DFT results

With M08-HX, we obtain for Sr replacing K (6-fold site) in K3NO3 in #108 (doped with 16.7% strontium) a computed gap between filled and empty levels of 0.000 eV, a net spin moment of the cell of 1 μB and a largest spin moment on one atom of 0.199 μB.

With HSE12s, we obtain for the (11-20) surface of SrGeTeO6 in P312 (7.6 Å film) an ionization energy of 8.15 eV.

With r2SCAN, we obtain for AgAl15Ni2Ti3 in #8 a density of 3.936 g/cm³, a mean distance to the nearest neighbour of 2.667 Å, a lattice constant a of 4.980 Å, a lattice constant b of 8.628 Å, a lattice constant c of 15.28 Å and a β of the conventional cell of 96.29 °.

With r2SCAN+rVV10, we obtain for a neutral Mo vacancy in Mo2S8SnTa in #187 (36-site supercell) a mean outward shift of the defect site's first shell of neighbours of 0.080 Å and a largest shift of a host atom of 0.339 Å.